Computed values

Formula, Case, Method, Remark, "tr(ε^S)/3 (static, relative)", "out-of-plane static permittivity at constant strain, with the four-fold axis perpendicular to the film", "ε_min^S (static, smallest principal value)", Intermediate principal static κ at fixed strain, Largest principal static dielectric constant at fixed strain
"Hf0.5Zr0.5O2, tetragonal, S.G. P42/nmc, cation sites 6.25% Al and 6.25% Ta", "coherent with the (001) plane of the polar phase at -2% biaxial strain, in its own most stable orientation, one SQS supercell (Hf14Zr14Al2Ta2O64)", DFT-PBEsol, "the same calculation in r2SCAN+rVV10 missed its lab check; the tetragonal cell is distorted, and is tetragonal only on average", 28.7, 18.4, 18.4, 29.7, 38.0